Q: What does HSE06+D3 give for Bi$_4$Te$_4$SeS (P2/m, No. 10)?
A: The calculated smallest direct gap is 0.718 eV.

Q: What does HSE06 give for GaAlAs$_2$ (P3m1, No. 156)?
A: The calculated smallest direct gap is 1.622 eV and the hole mass (harmonic mean over directions) is 0.224 m_e.

Q: What does HISS give for GaIn$_3$AlN$_5$ (R3m, No. 160) (fixed ScIn$_3$AlN$_5$ cell)?
A: The calculated smallest direct gap is 1.813 eV.

Q: What does DD-PBE0 give for C34H22S4 (C2/m) (at 1 GPa) (remark: doubtful: the k-mesh, or the interpolation on it, may be too coarse)?
A: The calculated smallest direct gap is 1.504 eV.

Q: What does HSE06 give for Cs4In4As3P (P1)?
A: The calculated smallest direct gap is 1.391 eV.

Q: What does HSE06 give for Li3LaAs2 (P-3m1)?
A: The calculated smallest direct gap is 1.362 eV and the hole mass (harmonic mean over directions) is 0.383 m_e.

Task: estimate the B3LYP result for Hg2Cd4S3Se3 (P3m1) (+1.6% biaxial strain in the (0001) plane, other dimensions held).
Answer: calculated smallest direct gap 1.183 eV

Q: What does HSE06+D3 give for C8H6N2O2S4 (P-1)?
A: The calculated smallest direct gap is 2.049 eV.

Q: What does MVS give for Zn$_4$HgO$_5$ (C2/m, No. 12)?
A: The calculated smallest direct gap is 0.670 eV.

Q: What does GW (G0W0@r2SCAN) give for Na2ZnSnSe4 (I-42m) (at 1 GPa)?
A: The calculated smallest direct gap is 3.132 eV.

Q: What does SCAN give for Hf$_2$GeSiO$_8$ (I$\bar{4}$, No. 82) (ε$_{biax}$ = +1.5% in the (001) plane)?
A: The calculated smallest direct gap is 5.001 eV.

Q: What does B1WC give for SrAsP2 (P-1) (on the lattice of BaAsP2)?
A: The calculated smallest direct gap is 1.732 eV.

Task: estimate the TPSSh result for Pb$_5$ZnS$_2$Te$_4$ (Cm, No. 8).
Answer: calculated smallest direct gap 1.533 eV

Task: estimate the optB88-vdW result for C$_2$H$_6$IP (Pbca, No. 61).
Answer: calculated smallest direct gap 2.840 eV

Task: estimate the DD-RSH-CAM result for SrGeH$_6$ (Fm$\bar{3}$m, No. 225).
Answer: calculated smallest direct gap 4.470 eV

Q: What does HSE06 give for Y$_2$C$_3$N$_6$ (C2/m, No. 12) (ε = +2% along [010], all other strain components zero)?
A: The calculated smallest direct gap is 3.829 eV, the energy relative to the unstrained cell is 1.806 meV/atom and the uniaxial stress, positive in tension is 2.545 GPa.